formula  space group  case  theory  remark  result
dinitrogen monoxide  Pnma  -  DFT-LDA  -  computed band-gap energy 5.49 eV
PdAuAgSn<sub>2</sub>  P3m1  -  PET-MAD-S 1.6 (machine-learned potential)  -  ΔE<sub>f</sub> -0.10 eV per atom
ordered Sn<sub>0.25</sub>Ge<sub>0.75</sub>S  Pm  ε<sub>biax</sub> = +1.2% in the (001) plane  r²SCAN+rVV10  -  lattice parameter a 4.485 angstrom; unit-cell parameter b 3.738 angstrom; unit-cell parameter c 10.63 angstrom; theoretical density 4.331 g/cm3; average distance from each atom to its closest neighbor 2.456 angstrom; shortest Sn nearest-neighbour distance 2.612 angstrom
HfTi<sub>2</sub>V<sub>6</sub>Mn<sub>3</sub>  Immm  -  r2SCAN meta-GGA  -  mean density of states in a window of roughly ±0.4 eV centred on E<sub>F</sub> 0.978 states/eV per atom
MnIr<sub>3</sub>  P2/m  -  SevenNet-l3i5 (machine-learned potential)  -  maximum phonon frequency at Γ (simulation cell) 256.7 cm⁻¹
ScInCu<sub>2</sub>O<sub>4</sub>  P-6m2  superlattice with a 2 + 2 repeat  GGA-PBEsol  -  atomic volume 13.1 Å³/atom
scandium aluminate  R-3  -  r2SCAN meta-GGA  doubtful  hole conductivity effective mass (directional harmonic mean) 2.027 m_0
ordered Cd<sub>0.5</sub>Hg<sub>0.5</sub>Be<sub>2</sub>S<sub>3</sub>  P3m1  -  HSE06 hybrid DFT  -  computed band-gap energy 1.51 eV
MgNiO<sub>2</sub>  P4/mmm  -  DFT-LDA  -  mean density of states in a window of roughly ±0.4 eV centred on E<sub>F</sub> 0.417 states/eV per atom; highest spin moment of any atom 0.000 Bohr magnetons
Zr2V3Cr  R-3m  -  HSE12s  -  atomic volume 15.9 Å³/atom
Co<sub>5</sub>Al<sub>3</sub>  Im-3m  -  HSE06 hybrid DFT  -  mean density of states in a window of roughly ±0.4 eV centred on E<sub>F</sub> 0.387 states/eV per atom; spin polarisation in the vicinity of the Fermi level -34.98 %; highest spin moment of any atom 2.290 Bohr magnetons
Y<sub>3</sub>Ru<sub>2</sub>In  P4/mmm  ε<sub>biax</sub> = +1% in the (110) plane  SevenNet-l3i5 (machine-learned potential)  -  strain energy 0.935 meV per atom; half-trace of the in-plane stress tensor (compression negative) 0.656 GPa
Ti<sub>5</sub>Mo  P-1  -  r2SCAN meta-GGA  -  lowest optical phonon frequency at Γ (imaginary shown as negative) 115.0 cm⁻¹
Mg<sub>2</sub>HfO<sub>4</sub>  Fd-3m  at 4 GPa  HSE06+BSE  -  RI at 589 nm (incl. excitons) 1.934
AgInAt<sub>4</sub>  I-4  ε<sub>biax</sub> = -0.8% in the (001) plane  HSE06 hybrid DFT  -  computed band-gap energy 2.12 eV
ordered Ag<sub>2</sub>Si<sub>0.5</sub>Ge<sub>0.5</sub>S<sub>3</sub>  Cm  -  PET-OMat-S (machine-learned potential)  -  atomic volume 22.3 Å³/atom